First-principles data

We ran GGA-PBEsol on the ZnCuNiRh (110) surface (F$\bar{4}$3m, cubic) (thickness t = 4.1 Å) and found that its magnetization M is 0.21 Bohr magnetons per atom.
We ran rVV10 on a bismuth dopant on a tellurium site (Bi$_{\mathrm{Te}}$) (next to 1 In and 2 Sc) in InScTe$_{3}$ (Cc, monoclinic) (sublattice concentration 1/18) and found that its calculated energy gap between occupied and unoccupied states is 0.000 eV.
We ran GFN1-xTB (tight binding) on a neutral lithium interstitial (Li$_{\mathrm{i}}$) in SnGe$_{11}$ (Pmm2, orthorhombic) (supercell of 24 atoms) and found that its density of states N(E) averaged over approximately E$_{F}$ ± 0.4 eV is 0.202 states/eV per atom.
When a sheet of ordered WS$_{1.5}$Te$_{0.5}$ (C2/m, monoclinic) (thickness 1 layer) is calculated with r²SCAN+D3(BJ), the formation energy per atom is -0.64 eV atom⁻¹.
We ran r²SCAN on Mg2Cr2O7 (C2/m) (remark: doubtful) and found that its m$_{e}$* is 1.88 m₀.
When Cu$_{2}$Ir$_{2}$S$_{5}$O (P1, triclinic) is calculated with optPBE-vdW, the calculated energy band gap is 0.00 eV.
When a gold dopant on a magnesium site (Au$_{\mathrm{Mg}}$) in ilmenite TiMgO$_{3}$ (sublattice concentration 1/8) is calculated with r²SCAN+D3(BJ), the net spin magnetisation per cell is 1 Bohr magnetons and the largest atomic spin magnetic moment is 0.496 Bohr magnetons.
When the InCuAuHf (110) surface (F$\bar{4}$3m, cubic) (thickness t = 6.9 Å) is calculated with optB88-vdW, the work function is 4.82 eV.
We ran HSE12s on a neutral scandium vacancy (V$_{\mathrm{Sc}}$) (8-fold site) in AlCuAg$_{2}$Sc$_{4}$ (R$\bar{3}$m, rhombohedral) (supercell of 32 atoms) and found that its density of states N(E) averaged over approximately E$_{F}$ ± 0.4 eV is 0.579 states/eV per atom.
We ran r²SCAN+D3(BJ) on HfTeHI (R3m, rhombohedral) and found that its length of lattice vector a is 3.743 Å, its unit cell dimension c is 22.40 Å, its density is 7.955 g cm⁻³, its average nearest-neighbor distance ⟨d$_{NN}$⟩ is 2.536 Å and its avg. interlayer spacing is 7.467 Å.
We ran r²SCAN+rVV10 on a lithium dopant on a palladium site (Li$_{\mathrm{Pd}}$) (4-fold site) in Al$_{4}$CuPd$_{3}$La$_{2}$ (P$\bar{4}$m2, tetragonal) (sublattice concentration 1/12) and found that its substitution energy is 1.76 eV.
We ran HSE on NbRbI$_{2}$Cl$_{4}$ (P$\bar{1}$, triclinic) and found that its calculated energy band gap is 1.94 eV.
When a phosphorus dopant on a nitrogen site (P$_{\mathrm{N}}$) in Hf$_{2}$CN (I4$_{1}$/amd, tetragonal) (sublattice concentration 1/8) is calculated with r²SCAN (remark: doubtful), the substitution energy is 3.21 eV.
When the MnNb$_{8}$ (100) surface (I4/mmm, tetragonal) (thickness t = 14.5 Å) is calculated with r²SCAN+rVV10, the surface formation energy is 2.72 J m-2.
When a neutral Ge-on-As antisite (8-fold site) in Hf2GeAs3 (P-4m2) (24-atom cell) is calculated with OFR2, the density of states N(E) averaged over approximately E$_{F}$ ± 0.4 eV is 0.309 states/eV per atom.
When Zr$_{2}$Hf$_{5}$C$_{7}$ (I4/mmm, tetragonal) is calculated with PET-OMat-S (machine-learned potential), the formation energy per atom is -0.98 eV atom⁻¹.